{"compound": "Au3Ni3Te8", "space_group": "R-3m, #166", "system": "Cu substitutional on Au (6-fold site), sublattice concentration 1/6", "method": "HSE06", "substitution energy [eV]": -0.1}